DFT results

Compound, Space group, Functional, Bulk modulus B_0 [GPa], observed
CsPdO6Cl, "P312, trigonal", MACE-MPA-0+D3(BJ) (machine-learned potential), 49, -
ScCuAg2, "P4mm, tetragonal", DFT (PBEsol), 109, -
copper aluminium disulphide, "C2, monoclinic", DFT (PBEsol), 31, "CuAlS2 (chalcopyrite, I-42d): bulk modulus 94 GPa"
Sr2ZnAgP2, "P-6m2, hexagonal", DFT (PBEsol), 59, -
LaAgGa2Al, "I-4m2, tetragonal", DFT (PBEsol), 87, -
zinc titanium nitride, "I-42d, tetragonal", DFT (PBEsol), 171, -
Zr2TiNbGe2, P-4m2, PET-OMat-S (machine-learned potential), 136, -
Pd3SnSe5, "R3, rhombohedral", DFT (PBEsol), 75, -
Ta4Ni3, "P6/mmm, hexagonal", hybrid DFT (HSE06), 227, -
LiScSnPbO6, R3, SevenNet-l3i5 (machine-learned potential), 112, -
ordered Sn0.2Si0.8C, "I-4, tetragonal", DFT (r2SCAN), 207, -
MoZrCrRu, "P4mm, tetragonal", DFT (PBEsol), 222, -
La2PdCuGe2, P-6m2, SevenNet-0 (machine-learned potential), 75, -
Ru2PtNi, "Pmmm, orthorhombic", PET-OMAD-S (machine-learned potential), 286, -
Ca2Pd, "I4/mmm, tetragonal", DFT (PBEsol), 32, -
CaAuSi, "P4/nmm, tetragonal", DFT (PBEsol), 67, -